Computed values

crystal; system; method; remark; adsorption energy (negative if bound) [eV]
hexafluorobutadiene adsorbed on β-Si3N4(0001) with 6.0 NH2 and 6.0 NH per nm²; coverage 0.67 per nm², intact; HSE06-D3//r2SCAN+rVV10; not checked against measurements; -0.36
ZnEt2 adsorbed on hydroxylated α-Al2O3(0001), with 15.3 bridging OH per nm²; coverage 0.73 per nm², intact; rev-vdW-DF2//r2SCAN+rVV10; not checked against measurements; -0.64
NH adsorbed on Ru(0001) precovered with 1 ML H in fcc hollows; coverage 0.99 per nm², intact; r2SCAN+rVV10; "not checked against measurements; at best metastable, as a reacted form is lower in r2SCAN+rVV10; a bond of the surface opens"; -3.88
HCl on the fully Si–OH terminated Si(111) surface; coverage 0.87 per nm², intact; r2SCAN+rVV10; "not checked against measurements; partly dissociated, with a bond stretched by over 18%; an idealized termination"; -0.56
MeOH adsorbed on α-cristobalite SiO2(101) with 4.9 single silanols per nm²; coverage 0.61 per nm², intact; CCSD(T)-corrected RPA+rSE//r2SCAN+rVV10; this method missed its lab check; -0.77
acetylacetone (enol) adsorbed on bare Ge(100), with buckled dimers (p(2×2)); coverage 0.78 per nm², intact; r2SCAN+rVV10; this method missed its lab check; -1.25
EtSH adsorbed on fluorinated monoclinic HfO2(-111), with 18.3 F per nm²; coverage 0.76 per nm², intact; HSE06-D3//r2SCAN+rVV10; "not checked against measurements; the surface is metastable, as it has a lower form; a bond of the surface opens"; -1.03
NH3 on ethylbenzene-modified Mo(110) (1.1 ethylbenzene molecules nm⁻²); 1.75 nm² cell, PhEt: ethylbenzene; RPBE//rev-vdW-DF2; the same calculation in rev-vdW-DF2 missed its lab check on clean surfaces; -0.57